Simulation summary

When Tc (P-3m1) (double counting: fixed, kelvin: 600) is calculated with PBEsol+DMFT at 600 K with a fixed double counting, the spectral weight on magnetic ions normalised to the total at the poorer edge of the DMFT energy gap, assigned 0 if there is no gap or a broad band sets it is 0.0 %.
When ε-diiron nitride (P-31m) (double counting: following, kelvin: 600) is calculated with PBEsol+DMFT at 600 K, the spectral weight on magnetic ions normalised to the total at the poorer edge of the DMFT energy gap, assigned 0 if there is no gap or a broad band sets it is 0.0 %.
When CaMn2As2 (P-3m1) (double counting: following, kelvin: 600) is calculated with PBEsol+DMFT at 600 K, the spectral weight on magnetic ions normalised to the total at the poorer edge of the DMFT energy gap, assigned 0 if there is no gap or a broad band sets it is 34 %.